- α-cristobalite SiO2(101) surface with 4.9 single silanol groups per nm², band of the antisymmetric deformation of CH3 bonded to N (12 modes per cell) at the reacting site after the step Hf-O-H* + Hf(NMe2)4 → Hf-O-Hf(NMe2)3* + HNMe2 (earlier: HfCl4 binds at O-H and loses Cl as HCl, then H2O replaces the grafted group's Cl with OH, releasing HCl (three times)), lateral cell size 1.6 nm²: r²SCAN+rVV10 (remark: such values missed their lab check in r2SCAN+rVV10; the product may have lower forms) harmonic vibrational frequency (intensity-weighted average) 1481 cm^-1, harmonic frequency ω of the deuterated analog (D for H) 1065 cm^-1